{"compound": "Ge2SbTe2", "space_group": "I4/mmm", "method": "r2SCAN, from the optical spectrum", "ħω_p (Drude) [eV]": 1.79}
{"compound": "Rb2U2O7", "space_group": "P21/c", "method": "r²SCAN", "ΔH_f [eV atom⁻¹]": -3.1, "experiment": "Rb2U2O7 (phase not stated): formation enthalpy -3232 kJ/mol (298.15 K, solution calorimetry)"}